Computed values

| crystal | space group | method | remark | mixing enthalpy with respect to C2/m Bi4PO4Cl and C2/m Sb4PO4Cl [meV per atom] |
|---|---|---|---|---|
| Bi3SbPO4Cl | Cm, monoclinic | PBE | doubtful: the cell and its end members may not have kept one structure | -27.04 |